Computed values

At the r²SCAN level, a neutral native Cr interstitial (Cr(i)) in CrH6K3 (Fm-3m) (40-atom host supercell, chemical potentials taken from the elemental phases) shows a defect formation energy of 3.4 eV. At the SevenNet-l3i5 (machine-learned potential) level, Ag incorporated on the Zn sublattice (AgZn) in InLaZn (P63mc) (substituted fraction x = 1/8) shows a substitution energy of 0.2 eV. At the vdW-DF2 level, a neutral I antisite on the Br site (IBr) in BrH4ILi2O2 (Pmm2) (40-atom simulation cell) shows a calculated widest gap near the Fermi level of 3.394 eV and a calculated gap between filled and empty levels of 3.394 eV. According to HISS, Pb incorporated on the Sn sublattice (PbSn) in AsSb3Sn2Zn2 (C2) (substituted fraction x = 1/8) (remark: doubtful: the k-points may have missed a band edge, or a crossing of bands) has a calculated widest gap near the Fermi level of 0.619 eV and a calculated gap between filled and empty levels of 0.619 eV. According to r²SCAN, Hf5Te8 (C2/m) has a density of states within about 0.4 eV of the Fermi level of 0.449 states/eV per atom. According to PBEsol, Te incorporated on the Se sublattice (TeSe) (next to 3 Cd and 1 Zn) in Cd2Se3Zn (P31m) (substituted fraction x = 1/18) has a substitution energy of 0.6 eV. At the r2SCAN+D3(BJ) level, Al incorporated on the Ge sublattice (AlGe) in GeHf2Si7Ti2 (C2) (substituted fraction x = 1/4) shows a density of states within about 0.4 eV of the Fermi level of 0.324 states/eV per atom. At the PBEsol level, NbO8Ru2W (Pmmm) shows a density of states within about 0.4 eV of the Fermi level of 0.571 states/eV per atom. At the PBEsol level, the (11-20) face of AlTa (P63/mmc) (film thickness 8.7 Å) shows a work function of 3.8 eV. According to HSE06, Fe5Ni (C2/m) (remark: not the ground state; doubtful: it includes the strain energy of another functional's geometry) has an energy of formation of 0.3 eV/atom. According to HSE06, AgCl6CoCs2 (P-3m1) (remark: doubtful) has a hole mass (harmonic mean over directions) of 3.510 m_e. At the LDA level, Y2Sb (P4/nmm) shows a density of states within about 0.2 eV of the Fermi level of 0.818 states/eV per atom. According to MS-PBEl, Ni substituting for Mg (11-fold site) in Mg9Si5 (P63/m) (1 in 18) has a density of states within about 0.4 eV of the Fermi level of 0.239 states/eV per atom. At the BEEF-vdW level, the (010) face of Al4CuNbRu4 (Amm2) (film thickness 8.4 Å) shows a work function of 4.9 eV. According to MACE-MPA-0 (machine-learned potential), Ni3Sn2Sb (Cmcm) has a lowest optical phonon at the zone centre (negative if imaginary) of 86.83 cm⁻¹. According to PET-MAD-S 1.6 (machine-learned potential), a neutral C-site vacancy (VC) (site 1 of 7) in C7Hf4Zr3 (R3m) (42-atom host supercell, chemical potentials taken from the elemental phases) has a defect formation energy of 1.2 eV. At the PBEsol level, GaLa2Ni2 (P4/mbm) shows a density of states within about 0.2 eV of the Fermi level of 0.680 states/eV per atom, an elastic constant C11 of 74.59 GPa, an elastic constant C12 of 77.43 GPa, an elastic constant C13 of 66.28 GPa, an elastic constant C33 of 114.0 GPa and an elastic constant C44 of 41.04 GPa. At the PET-MAD-S 1.6 (machine-learned potential) level, a neutral native Ta interstitial (Ta(i)) in BSeTa (R-3m) (24-atom host supercell, chemical potentials taken from the elemental phases) (remark: doubtful: it includes the strain energy of another functional's geometry) shows a defect formation energy of 3.0 eV. According to LDA+U, Sb substituting for V in α-Cu3V2O8 (P-1) (1 in 4) has a net spin moment of the cell of 6 μB and a largest spin moment on one atom of 0.694 μB. According to r2SCAN+D3(BJ), the (110) face of CdPo (F-43m) (film thickness 11.8 Å) has an ionization energy of 5.1 eV. According to PBEsol, the (001) face of BrCs2Hg (Cmcm) (film thickness 5.2 Å) has a work function of 1.9 eV. According to HSE06+D3(BJ), a two-dimensional structure of NiSe2 (P-3m1) (5-layer stack) has a calculated band gap of 0.0 eV. At the TASK level, a two-dimensional structure of Ga2Mg2S5 (P-3m1) (2-layer stack) shows an electron affinity of 3.1 eV. At the r²SCAN level, the (110) face of Mo2Ta3 (I4/mmm) (film thickness 4.5 Å) shows a work function of 4.6 eV.